Calculated properties

## ScZnCrO4 (Imma), neutral Cr-on-Sc antisite, 28-atom cell
DFT (PBEsol) results
net spin moment of the cell: 3 μB
largest spin moment on one atom: 2.478 μB

## NbPtS₂Se₂ (Pm), 2D form, 5-layer slab
rVV10 results
remark: doubtful
work function: 5.27 eV

## α-GeS, vanadium replacing Ge, 1-in-16 replacement
rVV10 results
net spin moment of the cell: 3 μB
largest spin moment on one atom: 2.319 μB

## Mg₂Pb₃Se₃TeS (Imm2)
DFT (PBEsol) results
mean electron mass: 0.21 m_e